First-principles data

[PET-OMat-S (machine-learned potential)] Mo2Pd3 (I4/mmm): polycrystalline shear modulus in the Voigt-Reuss-Hill approximation = 85.40 GPa, polycrystalline Young's modulus (Hill) = 224.3 GPa, elastic stiffness c11 = 361.6 GPa, elastic stiffness c12 = 74.03 GPa, elastic stiffness c13 = 161.5 GPa, elastic stiffness c33 = 286.6 GPa
[MACE-MPA-0 (machine-learned potential)] AsCoNi (Pnma, no. 62): volume per atom = 12 Å³/atom
[vdW-DF3-opt1] Ba2CuN2 (I4/mmm, no. 139), point defect B_i×, 25-atom cell: density of electronic states g(E) within roughly 0.4 eV on either side of the Fermi level = 0.402 states/eV per atom
[DFT (r2SCAN)] A15 AuNb3: density of electronic states g(E) within roughly 0.4 eV on either side of the Fermi level = 1.143 states/eV per atom